cubic zinc selenide (110) with a tetragonal zinc tin arsenide (110) overlayer
functional: r²SCAN+rVV10
remark: not checked against measurements
valence band offset E$_{v}$(ZnSnAs$_{2}$) − E$_{v}$(ZnSe): 0.88 eV
conduction band offset E$_{c}$(ZnSnAs$_{2}$) − E$_{c}$(ZnSe): -0.62 eV

gadolinium diboride on aluminum nitride (0001)
functional: DFT-r2SCAN
interface energy per unit area: 1.65 J/m²